Calculated properties

HSE06 predicts that a complex of substitutional S and substitutional C (S_Si–C_Si) in Si (charge +1, spin 1/2, about C3v symmetry, nucleus: Si with 4 Si at 2.35 to 2.36 Å, 4.01 Å from the atom with the most spin, mean of 3 alike) (remark: sensitive to the k-mesh; the isotropic part lacks core polarization) has an isotropic hyperfine constant a(²⁹Si) of 4.63 MHz and an axial spin-dipolar term b of the ²⁹Si A-tensor (A∥ = a_iso + 2b) of -0.37 MHz. PBEsol on HSE06 geometries gives interstitial O next to interstitial O in 4H-SiC (P63mc) (4H polytype, charge -1, spin 1/2, about C1 symmetry, nucleus: Si with 2 O at 1.63 to 1.75 Å and 3 C at 1.87 to 1.95 Å, 1.95 Å from the atom with the most spin) (remark: this charge is never the stable one; the isotropic part lacks core polarization) an isotropic hyperfine constant a(²⁹Si) of 7.31 MHz and an axial spin-dipolar term b of the ²⁹Si A-tensor (A∥ = a_iso + 2b) of -3.83 MHz. r²SCAN on HSE06 geometries gives Au on Si's site in α-quartz SiO2 (P3221) (charge 0, spin 1/2, about C1 symmetry, nucleus: Si with 4 O at 1.60 to 1.65 Å, 4.81 Å from the atom with the most spin) (remark: the isotropic part lacks core polarization) an isotropic hyperfine constant a(²⁹Si) of 13.7 MHz and an axial spin-dipolar term b of the ²⁹Si A-tensor (A∥ = a_iso + 2b) of -0.31 MHz. DD-PBE0 on HSE06 geometries predicts that Cr incorporated on the Si sublattice (Cr_Si) in β-Si₃N₄ (charge -1, spin 3/2, about Cs symmetry, nucleus: Si with 4 N at 1.70 to 1.75 Å, 3.13 Å from the atom with the most spin, mean of 2 alike) (remark: the isotropic part lacks core polarization) has an isotropic hyperfine constant a(²⁹Si) of -10.2 MHz and an axial spin-dipolar term b of the ²⁹Si A-tensor (A∥ = a_iso + 2b) of -0.88 MHz.